Computed values

Formula, Method, Result
"coincidence site lattice boundary in iridium (Σ27, (115) boundary plane)", "r²SCAN (on a learned potential's structure)", RA product 0.58 fΩ m²
oxygen on Be(0001) at +10.5% strain, PET-MAD (a learned potential), adsorption energy of atomic oxygen at 1/4 monolayer coverage -5.68 eV; adsorption energy of oxygen on increasing the coverage from 1/4 to 1/2 ML -6.24 eV; O adsorption energy (θ = 1/2 → 1 ML) -6.53 eV; perpendicular O–substrate stretch at θ = 1/4 ML 346 cm^-1
Ru (10-11) GB decorated with S on the contracted substitutional site, "r²SCAN (on a learned potential's structure)", RA product 0.7664 fΩ m²
"a-Ti0.50Si0.50/Si contact sample #3 with Si-site Sb in the film (site #4, neighbors 7 × Ti, 3 × Si)", HSE06 + spin-orbit coupling, segregation energy E_seg from the bulk 0.515 eV; electron barrier height shift 0.00535 eV
"Se_Si at film site 1 (coordinated by 4 Ti and 3 Si) of the a-Ti0.50(Si,Ge)0.50/Si0.5Ge0.5 contact (sample 4)", r²SCAN, excess volume introduced by the dopant 7.29 Å³; residual ΔE after dopant removal 0.0010 eV; unsigned residual change in volume following dopant removal 0.57 Å³
P hop along Si3+–O–Si4+ bridge no. 10 (bridging angle 138°) in Si(001)–SiO2 interface model B, PET-MAD (a learned potential), ΔE of the hop 0.0303 eV; Em 1.03 eV
2-fold supercell of a Σ3(112) molybdenum boundary with one C atom inserted in cavity 1 and another in cavity 2, PET-MAD (a learned potential), segregation energy per defect -1.29 eV; excess volume 0.544 Å
"Ga_Si at the a-Ti0.50Si0.50/Si contact (plane 3, site 1, 4 Si neighbours, sample 7)", HSE06 + spin-orbit coupling, segregation energy E_seg from the bulk -1.07 eV; electron barrier height shift 0.481 eV